First-principles data

r2SCAN + Landauer transport predicts that the bcc Ta(110) / bcc W(110) junction (listed bottom to top, strain ≤ 2.1%, close-packed rows parallel) (remark: this method missed its lab check; an idealized interface) has a resistance-area product of 1.12 fΩ m², a mean probability of electron backscattering into the lower Ta for incidence from that side of 71.6 %, a mean electron reflectance for downward incidence from the upper W of 38.2 % and a Landauer conductance per unit area of 0.4907 ×10¹⁵ S/m².
PBEsol + Landauer transport gives the junction of two C54 TiSi₂(001) slabs with an interlayer of 6.8 hydrogen atoms per nm² (written from lowest layer to highest, close-packed rows running in the same direction, cell with a shortest and c longest) (remark: the same calculation in r2SCAN missed its lab check on sharp joins of pure metals; an idealized interface) a resistance-area product of 1.17 fΩ m², a 1 − T̄ (T̄ = mean electron transmission probability) of 38.6 % and a Landauer conductance per unit area of 0.3302 ×10¹⁵ S/m².
r2SCAN + Landauer transport predicts that the fcc Ir(111) / one sheet of h-BN / fcc Ir(111) junction (listed from the bottom up, matched at 13:16:13 surface cells, strained by up to 1.2%, each crystal's close-packed rows turned from the last one's by 14° then 14°, the two leads twinned, taking the sheet's zigzag rows) (remark: this method missed its lab check on sharp joins of pure metals; an idealized interface) has a resistance-area product of 5.99 fΩ m², a 1 − T̄ (T̄ = mean electron transmission probability) of 91.8 % and a Landauer conductance per unit area of 0.1532 ×10¹⁵ S/m².
r2SCAN + Landauer transport predicts that the O-decorated 52.2° Σ75 (3 4̄ 0)/(2 1̄1 10) asymmetric GB of CsCl-structured NiAl (lowest arrangement found, 3.25 solute atoms per nm²) (remark: this method missed its lab check on pure metals' clean boundaries; a lower structure may exist; may depend on the cell's size; may not be converged) has a resistance-area product of 1.01 fΩ m², a R̄ (incident from (3 4̄ 0) grain) of 50.9 %, a R̄ (incident from (2 1̄1 10) grain) of 51.3 % and a Landauer conductance per unit area of 0.5038 ×10¹⁵ S/m².
PBEsol + Landauer transport predicts that the Σ65 (740)[001] symmetric tilt grain boundary in fcc Rh (remark: the same calculation in r2SCAN missed its lab check) has a resistance-area product of 0.372 fΩ m², a 1 − T̄ (T̄ = mean electron transmission probability) of 46.5 % and a Landauer conductance per unit area of 1.250 ×10¹⁵ S/m².
LAK + Landauer transport gives the C11b WSi2(110) / about 10 Å of melt-quenched TaN / C11b WSi2(110) junction (energetically most favorable of 3 small supercell samples, bottom-to-top layer order, in-plane alignment with close-packed rows parallel) (remark: the same calculation in r2SCAN missed its lab check on sharp joins of pure metals; a learned potential made the glass; sensitive to the cell, as the crystal has few channels) a resistance-area product of 19.4 fΩ m², a 1 − T̄ (T̄ = mean electron transmission probability) of 71.4 % and a Landauer conductance per unit area of 0.03674 ×10¹⁵ S/m².
LAK + Landauer transport gives the (413) twin boundary in C11b MoSi2 (remark: the same calculation in r2SCAN missed its lab check on pure metals' clean boundaries; sensitive to the cell, as the crystal has few channels) a resistance-area product of 35.5 fΩ m², a 1 − T̄ (T̄ = mean electron transmission probability) of 79.6 % and a Landauer conductance per unit area of 0.02240 ×10¹⁵ S/m².
LAK + Landauer transport predicts that the [12̄10] symmetric tilt grain boundary with boundary plane (101̄8) in hcp Ru (remark: the same calculation in r2SCAN missed its lab check) has a resistance-area product of 0.691 fΩ m², a 1 − T̄ (T̄ = mean electron transmission probability) of 54.4 % and a Landauer conductance per unit area of 0.7874 ×10¹⁵ S/m².
LAK + Landauer transport gives the C40 VSi2(0001) / 4 atomic planes of hcp Ru(0001) / C40 VSi2(0001) junction (stack given from the bottom up, 1/3/1 in-plane cell matching, maximum strain 2.2%, parallel close-packed rows) (remark: the same calculation in r2SCAN missed its lab check on sharp joins of pure metals; an idealized interface) a resistance-area product of 4.97 fΩ m², a 1 − T̄ (T̄ = mean electron transmission probability) of 64.5 % and a Landauer conductance per unit area of 0.1298 ×10¹⁵ S/m².
r2SCAN + Landauer transport gives the CsCl-type IrAl(110) / about 10 Å of melt-quenched TiN / CsCl-type IrAl(110) junction (energetically most favorable of 3 small supercell samples, bottom-to-top layer order, in-plane alignment with close-packed rows parallel) (remark: this method missed its lab check on sharp joins of pure metals; a learned potential made the glass) a resistance-area product of 15.7 fΩ m², a 1 − T̄ (T̄ = mean electron transmission probability) of 82.9 % and a Landauer conductance per unit area of 0.05268 ×10¹⁵ S/m².
LAK + Landauer transport gives the fcc Cu(111) / 11 atomic planes of Ta-terminated WC-type TaN(0001) / fcc Cu(111) junction (bottom layer first, near-coincidence cell with 4, 3 and 4 surface unit cells, strain no more than 0.4%, twist angles between neighbouring crystals' close-packed directions θ1 = 30°, θ2 = 30°, parallel lead orientations (no twin)) (remark: the same calculation in r2SCAN missed its lab check on sharp joins of pure metals; an idealized interface; tunneling, so only an order of magnitude) a resistance-area product of 2730 fΩ m², a 1 − T̄ (T̄ = mean electron transmission probability) of 100 % and a Landauer conductance per unit area of 0.0003668 ×10¹⁵ S/m².
LAK + Landauer transport gives the (31-41) twin boundary in hcp Re (remark: the same calculation in r2SCAN missed its lab check) a resistance-area product of 2.14 fΩ m², a 1 − T̄ (T̄ = mean electron transmission probability) of 68.9 % and a Landauer conductance per unit area of 0.3223 ×10¹⁵ S/m².